DFT results

At the r2SCAN+rVV10 level, BaZrO3 (perovskite, 8 f.u.) with 1 Sc-for-Zr and 1 Nb-for-Zr substitutions (lowest arrangement found, stress-free, space group C2/m) (remark: not checked against measurements; its symmetry isn't settled) shows an ECN of Zr of 6, a maximum displacement d_max of Zr from its ideal site of 0.00 angstrom, an average Nb bond length of 2.006 angstrom, a minimum Nb bond distance d_min of 1.983 angstrom, an ECN of Nb of 6 and a maximum displacement d_max of Nb from its ideal site of 0.00 angstrom.